Calculations on R-3c GaF3(10-14) on P3221 SiO2(01-11), fit 2 with r²SCAN+rVV10 with HSE06 band edges yield a valence band offset ΔEv (positive if lower in SiO2) of -2.81 eV and a conduction band offset ΔEc (positive if lower in SiO2) of -2.91 eV.

Calculations on I4/mmm Dy2O2Te(102) on P-6m2 InSe(0001) with r²SCAN+rVV10 with HSE06 band edges (remark: 4f levels left out) yield a valence band offset ΔEv (positive if lower in InSe) of 1.32 eV and a conduction band offset ΔEc (positive if lower in InSe) of 1.88 eV.

With r²SCAN+rVV10 with HSE06 band edges, we obtain for a CaS(100) (Fm-3m)/KMgF3(100) (Pm-3m) junction a valence band offset ΔEv (positive if lower in KMgF3) of 4.42 eV and a conduction band offset ΔEc (positive if lower in KMgF3) of -1.98 eV.

Calculations on a NaH(100) (Fm-3m)/MgGeN2(100) (Pna2_1) junction with r²SCAN+rVV10 with HSE06 band edges yield a valence band offset ΔEv (positive if lower in MgGeN2) of -1.08 eV and a conduction band offset ΔEc (positive if lower in MgGeN2) of -0.349 eV.

Calculations on Fm-3m SrS(100) on Pnma MgB4(001) with r²SCAN+rVV10 with HSE06 band edges yield a valence band offset ΔEv (positive if lower in MgB4) of -2.54 eV and a conduction band offset ΔEc (positive if lower in MgB4) of 0.207 eV.

Calculations on a Ca3BN3(100) (P4/mmm)/TiO2(110) (P4_2/mnm) junction with r²SCAN+rVV10 with HSE06 band edges yield a valence band offset ΔEv (positive if lower in TiO2) of 2.75 eV and a conduction band offset ΔEc (positive if lower in TiO2) of 0.666 eV.

Calculations on P42/mnm TiO2(100) on Pnma GeSe(100) with r²SCAN+rVV10 with HSE06 band edges yield a valence band offset ΔEv (positive if lower in GeSe) of -2.74 eV and a conduction band offset ΔEc (positive if lower in GeSe) of -0.700 eV.

With r²SCAN+rVV10 with HSE06 band edges, we obtain for a Li3Sb(110) (Fm-3m)/BaSnO3(110) (Pm-3m) junction, fit 2 a valence band offset ΔEv (positive if lower in BaSnO3) of 3.35 eV and a conduction band offset ΔEc (positive if lower in BaSnO3) of 1.79 eV.